Simulation summary

With GGA-PBE, we obtain for monoclinic CoZnO₂ (space group Cm) a density of states within about 0.4 eV of the Fermi level of 0.429 states/eV per atom, a spin polarisation near the Fermi level of -92.97 % and a largest spin moment on one atom of 2.356 μB.

Calculations on monoclinic ZrTa₇C₈ (space group P2/m) (at 7.5 GPa) with WC yield a density of states within about 0.4 eV of the Fermi level of 0.310 states/eV per atom.

Calculations on orthorhombic WMo₂ReS₈ (space group Pmm2) (+3% uniaxial strain along [100], other dimensions held) with GFN1-xTB (tight binding) (remark: doubtful: it relaxed to a cell whose proportions differ from the given one's by over 8%) yield a density of states within about 0.4 eV of the Fermi level of 0.208 states/eV per atom, an energy relative to the unstrained cell of 6.459 meV/atom and a uniaxial stress, positive in tension of 3.974 GPa.

Calculations on monoclinic TaPtSe₄ (space group C2/c) (+0.75% uniaxial strain along [010]) with PBE+D3(BJ) yield a density of states within about 0.4 eV of the Fermi level of 0.501 states/eV per atom, an energy relative to the unstrained cell of 0.350 meV/atom and a uniaxial stress, positive in tension of 0.787 GPa.

Calculations on cubic Si₃P₄ (space group I-43d) with GGA-PBEsol (remark: doubtful) yield a density of states within about 0.4 eV of the Fermi level of 0.282 states/eV per atom.

Calculations on hexagonal ordered SnS₀.₅Se₁.₅ (space group P-6m2) (on the lattice of W2SSe3) with r²SCAN+rVV10 yield a density of states within about 0.4 eV of the Fermi level of 0.473 states/eV per atom.

With revTPSS, we obtain for trigonal Ru₃O (space group P-31c) a density of states within about 0.4 eV of the Fermi level of 0.763 states/eV per atom.

With DFT-LDA, we obtain for rhombohedral Ti₃TaCo₁₂ (space group R-3m) (+2.4% biaxial strain in the (0001) plane) a density of states within about 0.4 eV of the Fermi level of 1.263 states/eV per atom, an energy relative to the unstrained cell of 19.82 meV/atom and a mean in-plane stress, positive in tension of 12.43 GPa.